According to LAK on r2SCAN geometries, an O atom (bonded to 1 In and 3 Zn; 3.15 Å from the defect) at interstitial H (charge +1; as a hydroxyl; nearest metals Zn at 2.5 Å, Zn at 2.5 Å, Zn at 2.6 Å, Zn at 2.7 Å and Zn at 2.8 Å) in In-Zn-O in the amorphous phase (In:Zn at. ratio 1:5) (remark: such values missed their lab check; a learned potential made the glass; includes a lasting rearrangement of the glass) has a ¹⁷O quadrupolar coupling constant C_Q of 2.32 MHz. According to DD-PBE0, one added water molecule (whole or as two hydroxyls) in amorphous In-Ga-Zn oxide (In:Ga:Zn = 2:1:3) (at a site beside a void where it rests at charge 0 as two hydroxyls, with O bonded to Ga at 2.02 Å, In at 2.12 Å, and O bonded to Ga at 1.89 Å, Zn at 2.06 Å, In at 2.43 Å, Fermi level at the conduction band minimum, against water vapour) (remark: a learned potential made the glass; not checked against measurements, and a related check on crystals missed; without dispersion; one site in one model) has a formation energy of the defect in the 0 charge state of -0.89 eV. At the harmonic transition-state theory on r2SCAN+rVV10//rev-vdW-DF2 level, the carbon-depositing step CCHCHCCCHC* → CHCHCCCHC* + C* on the (211) face of iridium (remark: the same calculation in rev-vdW-DF2 missed its lab check on barriers) shows a log10 of the rate constant of the forward reaction in s⁻¹ at 200 °C of 1.5, a log10 of the rate constant of the forward reaction in s⁻¹ at 300 °C of 3.5, a log10 of the rate constant of the forward reaction in s⁻¹ at 400 °C of 4.9 and a log10 of the site-normalized backward rate constant in s⁻¹ at unit coverages, 300 °C of -2.0. At the r2SCAN+rVV10 level, the reaction F* + SiF3* → SiF4 (ligand's removal by a reducing agent's fragment; following SiF4 → SiF3* + F*; the grafted Si is bonded to three Mo of the surface) on Mo(110) clean surface (1.12 nm² cell) shows a zero-point energy correction to the activation energy of 0.00 eV and a ΔE_ZPE of the reaction, with the products at infinite separation of 0.04 eV. According to DFT-PBEsol, a large two-dimensional adatom island on the (110) face of copper (Fm3̄m, #225) (unreconstructed, Wulff shape at 0 K from the step along [1-10], the step along [1-12] and the step along [001]) (remark: the same calculation in r2SCAN+rVV10 missed its lab check; not converged with the slab's thickness or the k-mesh; sensitive to numerical error, as the lowest step costs so little) has a ratio of maximum to minimum island width of 26.66, a fraction of the island perimeter made up of steps along [11̄0] of 96 %, a fraction of the island perimeter made up of steps along [11̄2] of 0.0 % and a fraction of the island perimeter made up of steps along [001] of 4 %. According to LAK on r2SCAN geometries, an O atom (bonded to 4 In; 3.37 Å from the defect) at an O vacancy holding one H (charge +1; as H on metal; the missing O was bonded to 3 In; nearest metals In at 1.9 Å, In at 2.0 Å, In at 2.9 Å, In at 3.6 Å and In at 3.7 Å) in amorphous-phase In₂O₃ (remark: such values missed their lab check; a learned potential made the glass) has a ¹⁷O quadrupolar coupling constant C_Q of -3.08 MHz. According to HSE06-D3(BJ)//r2SCAN+rVV10, the etch step H2O2(g) → H2O (near the surface, with no covalent bond to it) + O (on its neighbour Si and the site's own Si), with the surface's Si-Si (the named bond) parted (the first reaction of H2O2 near the Si-Si back bond of (*Si)2(*SiH)SiF) on Si(100)-(2×1), with one H on each dimer atom (1.18 nm² cell) (remark: not checked against measurements) has a binding energy of the reactant on the surface before reaction (negative if bound) of -0.35 eV and an energy of reaction, separated reactants to product of -5.15 eV. According to DD-RSH-CAM, the Ruᵢ defect in indium phosphide (remark: a lower state may be missing; this method missed its lab check) has a q_max (stable charge states) of 2 e and a lower end of the stable charge-state range of 0.00 e.